Formula	Symmetry	System	Functional	Remark	Result	measured
TiPS	Immm	-	DFT (PBEsol)	without LO-TO splitting	highest-frequency Γ mode without LO–TO splitting 454 1/cm	-
MoRhCu₂	P4/mmm	on the lattice of TiRhCu2	SCAN	-	mean density of states in a window of roughly ±0.2 eV centred on E_F 1.031 states/eV per atom; average v_F 3.232 10⁵ m/s	-
t-ZrO₂	-	at 15 GPa	DFT (r2SCAN)	-	Hill-averaged shear modulus G_H 112.1 GPa; modulus of elasticity (Hill average) 294.3 GPa; elastic stiffness c11 467.6 GPa; elastic stiffness c12 285.0 GPa; elastic stiffness c13 113.5 GPa	ZrO2 (monoclinic, P21/c) at ambient pressure: shear modulus = 96.3 GPa (polycrystal, 298 K); ZrO2 (tetragonal, P42/nmc) at ambient pressure: Young's modulus = 210 GPa (ceramic, approximate value, Y2O3-stabilised)
ScNaTe₂	P3̄m1	-	HLE17	-	hole eff. mass (directional harmonic avg.) 0.361 m_0	-
Sr₂AlTaO₆	P4/mmm	-	hybrid DFT (HSE06)	-	volume 12.0 A^3/atom	-
K₃Nb₂BiO₉	P3̄m1	-	HSE06+BSE	-	binding energy of the first direct exciton 0.407 eV; n(589 nm) with excitonic effects 2.458	-
InGa3AsSb3	R3m	-4.5% biaxial strain in the (0001) plane, other dimensions held	MVS	-	computed E_g^dir 0.170 eV	-
Y4MoAl3	I4/mmm	-	hybrid DFT (HSE06)	-	mean density of states in a window of roughly ±0.2 eV centred on E_F 0.339 states/eV per atom	-